ωB97M-V/SMD//B3LYP-D4 with 12 explicit outer waters plus a DLPNO-CCSD(T) correction found without them predicts that aqueous complex formation ([Zn(H₂O)₆]^2+ + HS^- = [Zn(HS)(H₂O)₄]^+ + 2 H₂O) (ligand, in any protonation state: sulfide) (remark: the same calculation in ωB97M-V/SMD missed its lab check; the method's mean absolute error on like measurements is 2.3 log units) has a binding constant expressed as log10 K at 25 °C of 8.1.
DLPNO-CCSD(T)/CBS//B3LYP-D4 plus ωB97M-V/SMD solvation with no outer waters predicts that the formation of [Y(HO₂)₃(H₂O)₃] and 2 H₂O from [Y(HO₂)₂(H₂O)₅]⁺ and HO₂⁻ in aqueous solution (ligand, in any protonation state: peroxide) (remark: the same calculation in ωB97M-V/SMD missed its lab check; the method's mean absolute error on like measurements is 9.5 log units) has a binding constant expressed as log10 K at 25 °C of 13.6.
r²SCAN-D4/SMD//B3LYP-D4 with 12 explicit outer waters gives the reaction [Y(H₂O)₈]³⁺ + C₅H₇O₂⁻ ⇌ [Y(C₅H₇O₂)(H₂O)₆]²⁺ + 2 H₂O in aqueous solution (ligand, in any protonation state: acetylacetonate) (remark: the same calculation in ωB97M-V/SMD missed its lab check; the method's mean absolute error on like measurements is 1.9 log units) a binding constant expressed as log10 K at 25 °C of 8.4.
ωB97M-V/SMD//B3LYP-D4 with 12 explicit outer waters predicts that the aqueous equilibrium [Cd(H2O)7]²⁺ + C2H8N2 ⇌ [Cd(C2H8N2)(H2O)4]²⁺ + 3 H2O (ligand, in any protonation state: ethylenediamine) (remark: this method missed its lab check; the method's mean absolute error on like measurements is 1.8 log units; a structure keeps a stray imaginary mode) has a binding constant expressed as log10 K at 25 °C of 8.7 and a standard free energy of reaction (ΔG°_r, 25 °C) of -49.8 kJ mol⁻¹.
r²SCAN-D4/SMD//B3LYP-D4 with 12 explicit outer waters gives the association of [Sn(NH₃)₂(H₂O)₂]²⁺ and NH₃ yielding [Sn(NH₃)₃(H₂O)₂]²⁺ in aqueous medium (remark: the same calculation in ωB97M-V/SMD missed its lab check; the method's mean absolute error on like measurements is 1.9 log units) a binding constant expressed as log10 K at 25 °C of 1.8.
ωB97M-V/SMD//B3LYP-D4 with 12 explicit outer waters predicts that aqueous complex formation ([Co(H₂O)₆]^2+ + C₂H₄NO₂^- = [Co(C₂H₄NO₂)(H₂O)₄]^+ + 2 H₂O) (ligand, in any protonation state: acetohydroxamate) (remark: this method missed its lab check; the method's mean absolute error on like measurements is 1.8 log units) has a binding constant expressed as log10 K at 25 °C of 7.9 and a standard free energy of reaction (ΔG°_r, 25 °C) of -44.8 kJ mol⁻¹.
ωB97M-V/C-PCM//B3LYP-D4 with no outer waters predicts that C₂F₃O₂⁻ binding to [Fe(H₂O)₆]³⁺ in water (giving [Fe(C₂F₃O₂)(H₂O)₅]²⁺ + H₂O) (ligand, in any protonation state: trifluoroacetate) (remark: the same calculation in ωB97M-V/SMD missed its lab check) has a binding constant expressed as log10 K at 25 °C of 13.1.
ωB97M-V/SMD//B3LYP-D4 with 12 explicit outer waters predicts that the reaction of [Mg(H₂O)₆]²⁺ with SO₄²⁻ in water to give [Mg(SO₄)(H₂O)₅] and H₂O (ligand, in any protonation state: sulfate) (remark: this method missed its lab check; the method's mean absolute error on like measurements is 1.8 log units) has a binding constant expressed as log10 K at 25 °C of 2.5 and a standard free energy of reaction (ΔG°_r, 25 °C) of -14.4 kJ mol⁻¹.
ωB97M-V/SMD//B3LYP-D4 with no outer waters predicts that the complex formation equilibrium C₃H₄N₂ + [Hg(H₂O)₆]²⁺ ⇌ [Hg(C₃H₄N₂)(H₂O)₅]²⁺ + H₂O in aqueous medium (ligand, in any protonation state: pyrazole) (remark: this method missed its lab check; the method's mean absolute error on like measurements is 8.1 log units) has a binding constant expressed as log10 K at 25 °C of 4.8 and a standard free energy of reaction (ΔG°_r, 25 °C) of -27.4 kJ mol⁻¹.
DLPNO-CCSD(T)/CBS//B3LYP-D4 plus ωB97M-V/SMD solvation with no outer waters gives the aqueous equilibrium [Zn(H2O)6]²⁺ + CH5N ⇌ [Zn(CH5N)(H2O)5]²⁺ + H2O (ligand, in any protonation state: methylamine) (remark: the same calculation in ωB97M-V/SMD missed its lab check; the method's mean absolute error on like measurements is 9.5 log units) a binding constant expressed as log10 K at 25 °C of 3.8.
PBE0-D3(BJ)/SMD//B3LYP-D4 with no outer waters predicts that the aqueous ligand exchange [Fe(H₂O)₆]³⁺ + C₂H₂O₂S²⁻ → [Fe(C₂H₂O₂S)(H₂O)₄]⁺ + 2 H₂O (ligand, in any protonation state: thioglycolate) (remark: the same calculation in ωB97M-V/SMD missed its lab check; the method's mean absolute error on like measurements is 8.8 log units; a ligand is largely a radical, so the oxidation state is only formal) has a binding constant expressed as log10 K at 25 °C of 44.1.
PBE0-D3(BJ)/SMD//B3LYP-D4 with no outer waters gives the aqueous-phase complex formation step [CrF₂(H₂O)₄]⁺ + F⁻ ⇄ [CrF₃(H₂O)₃] + H₂O (remark: the same calculation in ωB97M-V/SMD missed its lab check; the method's mean absolute error on like measurements is 8.8 log units; a structure keeps a stray imaginary mode) a binding constant expressed as log10 K at 25 °C of 17.1.
ωB97M-V/C-PCM//B3LYP-D4 with no outer waters gives the aqueous equilibrium [Ce(C2O4)(H2O)6]⁺ + C2O4²⁻ ⇌ [Ce(C2O4)2(H2O)4]⁻ + 2 H2O (ligand, in any protonation state: oxalate) (remark: the same calculation in ωB97M-V/SMD missed its lab check) a binding constant expressed as log10 K at 25 °C of 18.7.
PBE0-D3(BJ)/SMD//B3LYP-D4 with no outer waters predicts that coordination of the HO₂⁻ anion to [Ru(HO₂)₂(H₂O)₄]⁺ in water to yield neutral [Ru(HO₂)₃(H₂O)₃] and release one H₂O (ligand, in any protonation state: peroxide) (remark: the same calculation in ωB97M-V/SMD missed its lab check; the method's mean absolute error on like measurements is 8.8 log units) has a binding constant expressed as log10 K at 25 °C of 16.0.
LC-ωPBE-D3(BJ)/SMD//B3LYP-D4 with no outer waters predicts that the aqueous equilibrium [CeF4(H2O)2]⁻ + F⁻ ⇌ [CeF5]²⁻ + 2 H2O (remark: the same calculation in ωB97M-V/SMD missed its lab check; the method's mean absolute error on like measurements is 8.8 log units) has a binding constant expressed as log10 K at 25 °C of 10.3.
ωB97M-V/SMD//B3LYP-D4 with 12 explicit outer waters gives the aqueous equilibrium [Fe(H2O)6]³⁺ + C4H4O6²⁻ ⇌ [Fe(C4H4O6)(H2O)4]⁺ + 2 H2O (ligand, in any protonation state: L-tartrate) (remark: this method missed its lab check; the method's mean absolute error on like measurements is 1.8 log units) a binding constant expressed as log10 K at 25 °C of 7.9 and a standard free energy of reaction (ΔG°_r, 25 °C) of -45.0 kJ mol⁻¹.
DLPNO-CCSD(T)/CBS//B3LYP-D4 plus ωB97M-V/SMD solvation with no outer waters predicts that the aqueous equilibrium [TeCl5]⁻ + Cl⁻ ⇌ [TeCl6]²⁻ (remark: the same calculation in ωB97M-V/SMD missed its lab check; the method's mean absolute error on like measurements is 9.5 log units) has a binding constant expressed as log10 K at 25 °C of 5.5.
r²SCAN-D4/SMD//B3LYP-D4 with no outer waters gives the reaction [Au(H₂O)₄]³⁺ + SO₄²⁻ ⇌ [Au(HSO₄)(OH)(H₂O)₂]⁺ + H₂O in aqueous solution (ligand, in any protonation state: sulfate) (remark: the same calculation in ωB97M-V/SMD missed its lab check; the method's mean absolute error on like measurements is 8.8 log units) a binding constant expressed as log10 K at 25 °C of 32.9.
ωB97M-V/C-PCM//B3LYP-D4 with no outer waters predicts that the formation of [Pb(HO₂)(H₂O₂)(OH)] and 3 H₂O from [Pb(HO₂)(H₂O)₄]⁺ and HO₂⁻ in aqueous solution (ligand, in any protonation state: peroxide) (remark: the same calculation in ωB97M-V/SMD missed its lab check) has a binding constant expressed as log10 K at 25 °C of 15.4.
PBE0-D3(BJ)/SMD//B3LYP-D4 with no outer waters predicts that the reaction [ZnCl(H₂O)₅]⁺ + Cl⁻ ⇌ [ZnCl₂(H₂O)₂] + 3 H₂O in aqueous solution (remark: the same calculation in ωB97M-V/SMD missed its lab check; the method's mean absolute error on like measurements is 8.8 log units) has a binding constant expressed as log10 K at 25 °C of 12.1.
r²SCAN-D4/SMD//B3LYP-D4 with no outer waters gives the complex formation equilibrium NH₂OH + [Co(NH₂OH)(H₂O)₅]²⁺ ⇌ [Co(NH₂OH)₂(H₂O)₄]²⁺ + H₂O in aqueous medium (ligand, in any protonation state: hydroxylamine) (remark: the same calculation in ωB97M-V/SMD missed its lab check; the method's mean absolute error on like measurements is 8.8 log units) a binding constant expressed as log10 K at 25 °C of 3.9.
DLPNO-CCSD(T)/CBS//B3LYP-D4 plus ωB97M-V/SMD solvation with no outer waters predicts that the substitution of H₂O in [SnCl₂(H₂O)₄]²⁺ by Cl⁻ to give [SnCl₃(H₂O)₃]⁺ in water (remark: the same calculation in ωB97M-V/SMD missed its lab check; the method's mean absolute error on like measurements is 9.5 log units) has a binding constant expressed as log10 K at 25 °C of 19.0.
ωB97M-V/SMD//B3LYP-D4 with no outer waters gives the aqueous equilibrium [GeF3]⁻ + F⁻ ⇌ [GeF4]²⁻ (remark: this method missed its lab check; the method's mean absolute error on like measurements is 8.1 log units) a binding constant expressed as log10 K at 25 °C of -2.7 and a standard free energy of reaction (ΔG°_r, 25 °C) of 15.5 kJ mol⁻¹.
DLPNO-CCSD(T)/CBS//B3LYP-D4 plus ωB97M-V/SMD solvation with no outer waters predicts that the aqueous equilibrium [InF2(H2O)4]⁺ + F⁻ ⇌ [InF3(H2O)4] (remark: the same calculation in ωB97M-V/SMD missed its lab check; the method's mean absolute error on like measurements is 9.5 log units; a structure keeps a stray imaginary mode) has a binding constant expressed as log10 K at 25 °C of 14.2.
ωB97M-V/SMD//B3LYP-D4 with 12 explicit outer waters gives the anation of aqueous [SbF₃(H₂O)₂] by F⁻ to give [SbF₄(H₂O)]⁻ and H₂O (remark: this method missed its lab check; the method's mean absolute error on like measurements is 1.8 log units) a binding constant expressed as log10 K at 25 °C of 2.8 and a standard free energy of reaction (ΔG°_r, 25 °C) of -16.1 kJ mol⁻¹.
r²SCAN-D4/SMD//B3LYP-D4 with no outer waters predicts that the complex formation equilibrium NH₂OH + [Co(H₂O)₆]²⁺ ⇌ [Co(NH₂OH)(H₂O)₅]²⁺ + H₂O in aqueous medium (ligand, in any protonation state: hydroxylamine) (remark: the same calculation in ωB97M-V/SMD missed its lab check; the method's mean absolute error on like measurements is 8.8 log units) has a binding constant expressed as log10 K at 25 °C of 2.6.
ωB97M-V/SMD//B3LYP-D4 with no outer waters predicts that the aqueous equilibrium [Zn(H2O)6]²⁺ + CHN4⁻ ⇌ [Zn(CHN4)(H2O)5]⁺ + H2O (ligand, in any protonation state: tetrazolate) (remark: this method missed its lab check; the method's mean absolute error on like measurements is 8.1 log units) has a binding constant expressed as log10 K at 25 °C of 4.9 and a standard free energy of reaction (ΔG°_r, 25 °C) of -27.8 kJ mol⁻¹.
ωB97M-V/SMD//B3LYP-D4 with no outer waters gives the aqueous equilibrium [Co(H2O)6]³⁺ + CH2N5⁻ ⇌ [Co(CH2N5)(H2O)5]²⁺ + H2O (ligand, in any protonation state: 5-aminotetrazolate) (remark: this method missed its lab check; the method's mean absolute error on like measurements is 8.1 log units; a ligand is largely a radical, so the oxidation state is only formal) a binding constant expressed as log10 K at 25 °C of 27.0 and a standard free energy of reaction (ΔG°_r, 25 °C) of -154.1 kJ mol⁻¹.
ωB97M-V/SMD//B3LYP-D4 with no outer waters predicts that the aqueous equilibrium [In(H2PO4)(H2O)5]²⁺ + H2PO4⁻ ⇌ [In(H2PO4)2(H2O)4]⁺ + H2O (ligand, in any protonation state: phosphate) (remark: this method missed its lab check; the method's mean absolute error on like measurements is 8.1 log units) has a binding constant expressed as log10 K at 25 °C of 8.0 and a standard free energy of reaction (ΔG°_r, 25 °C) of -45.9 kJ mol⁻¹.
ωB97M-V/SMD//B3LYP-D4 with 12 explicit outer waters predicts that the aqueous equilibrium [Sc(H2O)7]³⁺ + C2O4²⁻ ⇌ [Sc(C2O4)(H2O)5]⁺ + 2 H2O (ligand, in any protonation state: oxalate) (remark: this method missed its lab check; the method's mean absolute error on like measurements is 1.8 log units) has a binding constant expressed as log10 K at 25 °C of 12.2 and a standard free energy of reaction (ΔG°_r, 25 °C) of -69.9 kJ mol⁻¹.
PBE0-D3(BJ)/SMD//B3LYP-D4 with no outer waters gives aqueous complex formation ([Hg(H₂O)₆]^2+ + C₃H₃N₂^- = [Hg(C₃H₄N₂)(OH)(H₂O)]^+ + 4 H₂O) (ligand, in any protonation state: imidazole) (remark: the same calculation in ωB97M-V/SMD missed its lab check; the method's mean absolute error on like measurements is 8.8 log units) a binding constant expressed as log10 K at 25 °C of 33.9.
r²SCAN-D4/SMD//B3LYP-D4 with no outer waters predicts that the aqueous ligand exchange [Ru(H₂O)₆]³⁺ + C₄H₄O₆²⁻ → [Ru(C₄H₄O₆)(H₂O)₄]⁺ + 2 H₂O (ligand, in any protonation state: L-tartrate) (remark: the same calculation in ωB97M-V/SMD missed its lab check; the method's mean absolute error on like measurements is 8.8 log units) has a binding constant expressed as log10 K at 25 °C of 26.4.